r²SCAN gives SrMg₂Sb₂ (P-3m1) a modulus of rigidity (G) of 29 GPa and a modulus of elasticity of 71 GPa.

r²SCAN predicts that Zr3TaN2 (Cmcm) has a ratio of the second-largest to the largest principal plasma energy of 0.62, a solar absorptance of a flat surface of 47 %, a daylight transmittance at a film thickness of 10 nm of 27 %, a −ε1/ε2 at 633 nm of 0.00, a reflectance at 633 nm of 44 % and a 633 nm reflectivity contrast between light polarizations of 6 points.

r²SCAN gives the (101) facet of BaPd₂Sn (Pnma) a work function φ of 2.6 eV.

r²SCAN+rVV10 gives Sc₂(SO₄)₂(SeO₄) (Pc) a volumetric mass density of 3.01 g cm⁻³, a signed distance to the hull of all other phases (positive above) of -1 meV per atom and a cohesive energy per atom of 5.11 eV atom⁻¹.

r²SCAN+rVV10 predicts that the (11-1) surface of SrSn3Se4 (Pm) has a surface energy per unit area of 0.4 J m⁻².

r²SCAN predicts that U₂N₂Te (I4/mmm) has a ΔHf of -1.7 eV atom⁻¹.

r²SCAN gives the (31-2) facet of Fe₂Pd₅ (C2/c) a work function φ of 4.7 eV.

r²SCAN+rVV10 gives CuBCl4 (P-42c) a net spin moment of 0.0 μB per atom.